Simulation summary

## Li4MgCdAs2Te [No. 156]
r²SCAN+rVV10 results
shear modulus G: 29 GPa
modulus of elasticity: 70 GPa

## KZr3O2N2 [No. 166]
r2SCAN meta-GGA results
enthalpy of formation: -2.32 eV per atom

## NaZr2N3 [No. 71]
r2SCAN meta-GGA results
net magnetic moment μ: 0.00 Bohr magnetons per atom

## BaSr3Mn2Ti2O12 [No. 194]
HSE06 hybrid DFT results
calculated band-gap energy: 3.55 eV

## KLiAgSbS4 [No. 144]
r²SCAN+rVV10 results
shear modulus G: 15 GPa
modulus of elasticity: 39 GPa

## Y3SiN4F [No. 140], neutral N vacancy defect (Vac_N)
r2SCAN meta-GGA results
total magnetic moment difference (cell with one vacancy minus perfect cell): 1 μ_B

## NiRh3 [No. 221]
r2SCAN meta-GGA results
enthalpy of formation: 0.02 eV per atom

## MnGa2 [No. 2], (1 -1 1) face
r2SCAN meta-GGA results
specific surface energy: 0.82 J/m^2